Calculated properties

Calculations on alpha-Ti (P6₃/mmc) with r²SCAN+rVV10 yield a percentage deviation of the relaxed volume from the rev-vdW-DF2 result of 1.1 %.
With optB88-vdW, we obtain for Cu a percentage deviation of the relaxed volume from the rev-vdW-DF2 result of 1.7 %.